Calculated properties

1. NiPt2Au (space group P4/mmm): DFT-r2SCAN N(E_F) including spin-orbit coupling 0.68 per eV per atom
2. Mg2Rh3Ge (space group P-3m1): DFT-r2SCAN real permittivity ε′ at 633 nm 0.00, optical dielectric constant (imaginary part, 633 nm) 18